Calculated properties

Compound; Symmetry; Method; Result
TlPa2Cl8; P-1; r2SCAN+rVV10; "mean Bader basin volume (Tl) 29.9 Å³; mean Bader basin volume (Pa) 19.7 Å³; mean Bader basin volume (Cl) 27.2 Å³"
ordered PbSe0.5S0.5; R-3m; r2SCAN+rVV10; "mean Bader basin volume (Pb) 25.0 Å³; mean Bader basin volume (Se) 31.9 Å³; mean Bader basin volume (S) 28.4 Å³"
Ag1 As1 Pd2; Cmcm; r2SCAN; "mean Bader basin volume (Pd) 16.6 Å³; mean Bader basin volume (Ag) 17.0 Å³; mean Bader basin volume (As) 15.0 Å³"
Al6 Mg2 Rh1; P-3m1; r2SCAN; "mean Bader basin volume (Mg) 6.7 Å³; mean Bader basin volume (Rh) 39.2 Å³; mean Bader basin volume (Al) 17.4 Å³"